Simulation summary

According to HSE06 on r2SCAN geometries, an O atom (bonded to 2 In and 1 Ga; 2.86 Å from the defect) at an O vacancy (charge +2; the missing O was bonded to 2 In and 1 Ga; nearest metals Ga at 2.1 Å, In at 2.5 Å, In at 2.5 Å, Ga at 2.6 Å and Ga at 3.3 Å) in a-InGaZnO4 (remark: such values missed their lab check; a learned potential made the glass) has a ¹⁷O quadrupole coupling constant (C_Q) of 5.31 MHz.